Calculated properties

amorphous SiO2 with 4.1 OH per nm², reaction [CO2]H* + RuO4 → [CO2]ORuO2(OH)* at a full inhibitor layer of HCOOH (bound by HCOOH + OH* → CHO2* + H2O; 4.1 per nm²), 1.45 nm² cell, gas at 10 Pa; transition-state theory on r2SCAN+rVV10 (remark: not checked against measurements; an unconfirmed saddle; one patch of a glass that a learned potential made; the slab has a lower form; with estimated vibrations); log10 of the net turnover frequency in s⁻¹ at 150 °C, neglecting competing reactions: -1.0; log10 of the net turnover frequency in s⁻¹ at 250 °C, neglecting competing reactions: -0.9; log10 of the net turnover frequency in s⁻¹ at 350 °C, neglecting competing reactions: -0.8